Simulation summary

Task: estimate the r2SCAN molecular dynamics result for the recoil ejection of Cu from the surface of (111)-oriented copper with 18.2 × 10¹⁴ hydrogen atoms/cm² added to its bare surface (kick along the outward normal to Cu, 9 Cu-Cu and 3 Cu-H bonds to the surface, 0.85 Å below the highest atom, 0.66 nm² cell at 0 K, one trajectory at 5.688 eV recoil).
Answer: instantaneous restoring force experienced by Cu at time 13.95 fs 0.72 eV/Å, instantaneous restoring force experienced by Cu at time 24.95 fs 1.04 eV/Å, instantaneous restoring force experienced by Cu at time 38.15 fs 1.79 eV/Å, instantaneous restoring force experienced by Cu at time 53.55 fs 1.94 eV/Å, instantaneous restoring force experienced by Cu at time 71.15 fs 2.41 eV/Å and instantaneous restoring force experienced by Cu at time 93.15 fs 1.61 eV/Å